{"compound": "O vacancy with extra NH, near the a-SiO₂/a-InGaZnO₄ interface", "system": "a-InGaZnO₄ side of interface 1, d = 2.2 Å", "method": "r2SCAN", "remark": "one site in one model; the passivant doesn't stay bonded at the defect; this method missed its lab check", "O-H bond length, charge state +6 [Å]": 0.998, "harmonic O–H stretching wavenumber in charge state +6 [1/cm]": 3075, "anharmonically corrected O-H stretching frequency, q = +6 [1/cm]": 2701, "harmonic O–D stretching frequency, charge state +6 [1/cm]": 2239, "anharmonically corrected O-D stretch wavenumber for charge state +6 [1/cm]": 2045}
{"compound": "interfacial B in the coincidence cell of Cu(111) on Ta-terminated trigonal Ta₂N(0001)", "system": "1 solute per 0.72 nm², 13:9 surface unit cell match, twist angle 13.9°, Ta₂N strain -1.2% and -1.2%", "method": "RPBE", "remark": "not checked against measurements; an idealized interface, with no sites tried inside the Ta2N", "segregation energy from interstitial solution in bulk copper to the energetically most favourable site (negative if bound) [eV]": -1.12}
{"compound": "the aqueous conversion of [La(C2O4)2(H2O)4]⁻ (dodecahedral, singlet, ligand bound by 4 carboxyl O) to [La(C2O4)2(H2O)3]⁻ (pentagonal bipyramidal, singlet, ligand bound by 4 carboxyl O)", "system": "balanced by liquid water; ligand, in any protonation state: oxalate", "method": "PBE0-D3(BJ)/SMD//B3LYP-D4 with no outer waters", "remark": "not checked against measurements", "ΔG° at 25 °C [kJ/mol]": 0.1}
{"compound": "hydroxylated α-cristobalite SiO₂(101) (single silanols, 4.9 OH/nm²)", "system": "band of the bend of OH bonded to Si (mixed with the Si-O stretch of OH bonded to Si; the lower in wavenumber of 2 such; one mode per cell) at the reacting site before the step O-HfCl3* + NH3 → O-HfCl2(NH2)* + HCl (earlier: HfCl4 binds at O-H and loses Cl as HCl), A_cell = 1.6 nm²", "method": "rev-vdW-DF2", "remark": "not checked against measurements", "infrared band strength per cell for out-of-plane polarisation [km/mol]": 88}
{"compound": "reaction Rh(C2H4)2(acac)* → Rh(C2H4)2* + acac* on Rh(111) precovered with 10.2 Si per nm²", "system": "1.57 nm² cell, acac: acetylacetonate", "method": "harmonic transition-state theory on r2SCAN+rVV10//rev-vdW-DF2", "remark": "the same calculation in rev-vdW-DF2 missed its lab check on clean surfaces' barriers; the surface itself rearranges; a bond is so stretched that an adsorbate may be little more than its pieces; an adsorbed state may be short-lived; the saddle has no imaginary mode on a rigid slab; the slab's lower magnetic state isn't used; may be too fast, as any rise to the separated fragments isn't counted", "log10(kf/s⁻¹) at 200 °C": 11.3, "log10(kf/s⁻¹) at 300 °C": 11.6, "log10(kf/s⁻¹) at 400 °C": 11.8}
{"compound": "the reaction Al(C2H5)3* → Al(C2H5)2* + C2H5* on Al-terminated θ-CuAl2(001) precovered with 6.2 C2H5 per nm²", "system": "1.46 nm² cell", "method": "optB88-vdW//rev-vdW-DF2", "remark": "the same calculation in rev-vdW-DF2 missed its lab check on clean surfaces' barriers; the surface itself rearranges; the layer has a lower arrangement that the search missed; the layer rearranges into a higher form than its reference, and a lower one may exist", "intrinsic activation energy of the surface step, from the adsorbed reactant [eV]": 2.44}
{"compound": "heavily mercury-doped InP (F-43m, 1.2×10²¹ dopant atoms/cm³ on 6.25% of the indium sites)", "system": "periodic dopant array, charge state q = 0, cell fixed to the undoped r2SCAN+rVV10 lattice, no SOC", "method": "HSE06 on r2SCAN geometries", "remark": "not checked against measurements", "valence band maximum minus Fermi energy for the pristine crystal with an equal number of holes in the rigid-band picture [eV]": 0.284, "Fermi-level density of states N(EF) for the same number of holes in rigid host bands [per eV per cm³]": 6.8e+21}
{"compound": "cubic scandium oxide", "system": "Mg–vacancy complex (Mg_{Sc}–Vac_{O}), lowest-energy structure taken separately for each charge", "method": "HSE06", "remark": "the supercell may bias an open shell's anisotropy; not checked against measurements", "min. slope of formation energy vs. (001) biaxial tensile strain across orientational variants of the defect, charge 0 [meV/%]": 11, "largest (most positive or least negative) strain derivative of the formation energy among defect orientations, (001) biaxial tension, q = 0 [meV/%]": 24, "lowest slope of formation energy vs. tensile strain among defect orientations, uniaxial stress along [110], charge 0 [meV/%]": -9, "maximum ∂E_form/∂ε over orientations, uniaxial tension along [110] with lateral relaxation, charge state 0 [meV/%]": 21}
{"compound": "perovskite SrTiO₃ with 2 substitutional Er_Ti and 1 V_O in 8 formula units", "system": "minimum-energy configuration among those sampled, fully optimized, P1 symmetry, a ≤ b ≤ c in pseudocubic notation", "method": "LDA", "remark": "not checked against measurements; the cell is polar, so this may be a frozen ferroelectric's response; omits the quantum motion that keeps real SrTiO3 non-polar; includes local shifts around the defects", "ionic dipole moment per unit volume from formal charges [μC cm⁻²]": 12.9}
{"compound": "amorphous In-Ga-Zn oxide (In:Ga:Zn = 3:1:1)", "system": "O atom (bonded to 1 In and 2 Ga; 3.14 Å from the defect) at an O vacancy with one H 2.7 Å away (charge -1; as H on metal; the missing O was bonded to 2 In and 1 Ga; the metals nearest to the vacant site are In at 1.5 Å, Ga at 1.7 Å, In at 2.9 Å, Zn at 3.2 Å and In at 3.3 Å)", "method": "r2SCAN", "remark": "not checked against measurements; a learned potential made the glass; metals trap two of the electrons, and in HSE06 such forms are almost never as stable as charge +1; includes a lasting rearrangement of the glass; without the cell's charged background, about 0.2 eV higher per unit of positive charge; with the core hole its sign may differ", "initial-state ΔBE(O 1s) vs. the O mean in the defect-free film [eV]": -0.02, "change in the atom's initial-state O 1s binding energy on introducing the defect [eV]": -0.04}
{"compound": "SiC", "space_group": "P63mc", "system": "V on Si's site at the C core of the basal 90° Shockley partial, 4H polytype, Burgers vector 1/3⟨1-100⟩, line along ⟨11-20⟩, glide plane (0001), core structure: glide set, with the single-period reconstruction, one defect per 12.3 Å of line", "method": "HSE06 on r2SCAN geometries", "remark": "the same calculation in r2SCAN missed its lab check in Si", "dislocation binding energy of the defect with charge 0, positive if attractive [eV]": 1.23, "dislocation binding energy of the defect with charge +1, positive if attractive [eV]": 1.16, "dislocation binding energy of the defect with charge -1, positive if attractive [eV]": 1.06}
{"compound": "the aqueous cleavage of the P-O bond of PO(OH)2-OPO(OH)2 (a cluster model of phosphosilicate glass) by H3PO4", "system": "3 further explicit waters, etchant at 1 mol/L, associative path", "method": "LC-ωPBE-D3(BJ)/SMD//B3LYP-D4", "remark": "this method missed its lab check", "largest free energy barrier at 25 °C measured from the reactants or any preceding minimum [kJ/mol]": 106.9, "log10 of the reaction rate per bond in 1/s from the Eyring equation at 25 °C with 1 M etchant": -5.9}
{"compound": "H-covered Si(001)-2×1, strained by +1.5% in its plane", "system": "neutral N atom on Si's site, 2.44 nm² cell", "method": "r2SCAN+rVV10", "remark": "includes a rearrangement of the surface; the dopant has lost some of that site's bonds", "avg. N-host bond length (N in atomic layer 2) [Å]": 1.80}
{"compound": "alpha-quartz germanium dioxide", "space_group": "P3₁21", "system": "Pt interstitial migration, path: the lowest for long-range travel along one line, charge +2", "method": "HSE06", "remark": "not checked against measurements", "migration energy barrier [eV]": 0.99}
{"compound": "m-zirconia", "system": "Ti–vacancy complex (Ti_{Zr}–Vac_{O}), charge -1, spin 1/2, on the O site with 3 Zr at a mean 2.09 Å, about C1 symmetry, nucleus: Ti with 6 O at 2.04 to 2.40 Å, part of the defect and with the most spin", "method": "HSE06", "remark": "transition-metal guests' couplings missed their lab check; much of the isotropic part may be the PAW potential's error; the orbital term is left out, and may be large", "isotropic hyperfine parameter a for ⁴⁷Ti [MHz]": 24.3}
{"compound": "single layer Si₂SeTe of SnS type (upper: Si and Se, lower: Si and Te)", "system": "geometry optimization started from a polar phase", "method": "LDA", "remark": "not checked against measurements; rough, as the gap is nearly or fully closed; another form is lower than the polar one", "valence band edge referenced to the upper vacuum level [eV]": -3.967, "CB edge position vs. top vacuum level [eV]": -3.825}
{"compound": "hexagonal lanthanum oxide", "system": "Sr–H complex (Sr_{La}–Hᵢ), charge -1, spin 1/2, about Cs symmetry, nucleus: Sr with 7 O at 2.44 to 2.87 Å and 1 H at 2.71 Å, part of the defect, 2.71 Å from the atom with the most spin", "method": "HSE06", "remark": "this charge is never the stable one; the isotropic part lacks core polarization", "smallest-magnitude principal value of the ⁸⁷Sr hyperfine tensor [MHz]": 3.22, "intermediate-magnitude principal value of the ⁸⁷Sr hyperfine tensor [MHz]": 3.50, "strontium-87 hyperfine tensor eigenvalue with the largest absolute value [MHz]": 3.54}
{"compound": "cubic Y2O3", "space_group": "Ia-3", "system": "F on O's site next to a vacancy of O, charge 0, spin 1/2, about C1 symmetry, nucleus: Y with 6 O at 2.26 to 2.34 Å, 3.75 Å from the atom with the most spin", "method": "DD-PBE0 on HSE06 geometries", "Voronoi spin population of the atom [electrons]": 0.079}
{"compound": "antipolar orthorhombic (Pbca) ZrO2 with Er on 6.25% of the cation sites and compensating vacancies on 1.56% of the O sites", "system": "clamped to the polar phase's (111) plane at -2% biaxial strain, in its own lowest orientation, one quasi-random Zr30Er2O63 cell", "method": "HSE06 on r2SCAN+rVV10 geometries", "remark": "not checked against measurements", "relative energy with respect to the ferroelectric Pca2_1 film [meV per formula unit]": -4.1}
{"compound": "clean Ir(111) surface", "system": "C atom (bonded to 3 H and N; C-N 1.44 Å) of intact adsorbed Al(NMe2)3, areal coverage of 0.98 per square nanometer", "method": "r2SCAN ΔSCF on r2SCAN+rVV10 geometries", "remark": "not checked against measurements", "core-level C 1s binding-energy shift (relative to C bonded to 3 H and N in gaseous Al(NMe2)3, after adding the adsorbate-free surface's work function) [eV]": -0.82, "initial-state part of the C 1s shift (relative to C bonded to 3 H and N in gaseous Al(NMe2)3, after adding the adsorbate-free surface's work function) [eV]": 0.89, "final-state (screening) part of the C 1s shift (relative to C bonded to 3 H and N in gaseous Al(NMe2)3, after adding the adsorbate-free surface's work function) [eV]": -1.71}
{"compound": "Nb₂O₅ in the amorphous state", "system": "reaction Nb-O + CH3OH → Nb-OCH3 + H-O of one molecule with one Nb-O bond, for one representative 2.05 Å Nb–O bond, attacked Nb coordinated by 7 O, leaving O by 2 Nb, Nb–O–Nb angle 110°", "method": "PBE0-D3(BJ) on r2SCAN+rVV10 geometries", "remark": "not checked against measurements; a learned potential made the glass; other bonds change too; the search is unsure in glasses with a metal", "encounter complex energy relative to the infinitely separated molecule and glass [eV]": -0.26}
{"compound": "amorphous Ga-Zn-O with Ga:Zn = 1:1", "system": "O atom (neighbours Ga at 1.86 Å (which has 4 O), Ga at 1.86 Å (3 O), Zn at 2.01 Å (4 O); 2.89 Å from the defect) at an O vacancy holding one H (charge 0; as H on metal; the missing O was bonded to 2 Ga and 1 Zn; nearest metals Ga at 1.8 Å, Ga at 1.8 Å, Ga at 3.5 Å, Zn at 3.6 Å and Zn at 3.6 Å)", "method": "r2SCAN", "remark": "not checked against measurements; a learned potential made the glass; this form is never the stable one in HSE06", "¹⁷O isotropic hyperfine coupling constant [MHz]": -86.0, "¹⁷O HFC tensor principal value of least magnitude [MHz]": -72.0, "intermediate-magnitude ¹⁷O A-tensor principal component [MHz]": -73.0, "principal ¹⁷O hyperfine coupling constant of largest magnitude [MHz]": -113}
{"compound": "reaction of HfF₄ with H₂O₂ to form Hf(OOH)F₃ and HF in the gas phase", "method": "collision-limit rate theory on r2SCAN-D4//ωB97X-D3(BJ)", "remark": "the same calculation in ωB97M-V missed its lab check on rates; no saddle was found, and the real rate may be far lower", "decadic logarithm of an upper limit on the reaction rate constant in cm³ per molecule per second at 100 °C in the high-pressure limit": -13.3, "decadic logarithm of an upper limit on the reaction rate constant in cm³ per molecule per second at 200 °C in the high-pressure limit": -12.4, "decadic logarithm of an upper limit on the reaction rate constant in cm³ per molecule per second at 300 °C in the high-pressure limit": -11.9, "decadic logarithm of an upper limit on the reaction rate constant in cm³ per molecule per second at 400 °C in the high-pressure limit": -11.5}
{"compound": "OH-terminated α-Al₂O₃(0001) with 15.3 bridging OH nm⁻²", "system": "band of the bend of OH bonded to two Al (the 2nd highest in wavenumber of 3 such; one mode per cell) at the reacting site before the step O-H* + HfBr4 → O-HfBr3* + HBr, A_cell = 1.4 nm²", "method": "r2SCAN+rVV10", "remark": "not checked against measurements; less sure, as it couples to atoms that were held", "infrared band strength per cell for out-of-plane polarisation [km/mol]": 0.0}